Simulation summary

| Formula | System | Theory | Remark | Upper bound on the total one-step unimolecular decomposition rate constant, as log10(k/s⁻¹), at 100 °C |
|---|---|---|---|---|
| gaseous Al(CH3)Cl2 | N2 bath gas at 100 Pa, reactant at 10 Pa | unimolecular rate theory on CCSD(T)//PBE0-D3(BJ) | the same calculation in ωB97M-V missed its lab check on main-group rates | -31.2 |